Computed values

bismuth zinc titanate in Cm
functional: G0W0 from r2SCAN (with r2SCAN's spin-orbit coupling added)
calculated direct bandgap Eg,dir (G0W0 with SOC): 4.44 eV
calculated Eg,dir − Eg (G0W0+SOC): 0.25 eV